{"formula": "NiGaSn", "sg": "F-43m", "case": "point defect O_i[0], simulation box of 24 atoms", "xc": "LDA", "DOS within ~0.4 eV of EF [states/eV per atom]": 0.423}
{"formula": "dizirconium silicide", "sg": "I4/mcm", "xc": "r2SCAN", "DOS within ~0.4 eV of EF [states/eV per atom]": 0.523}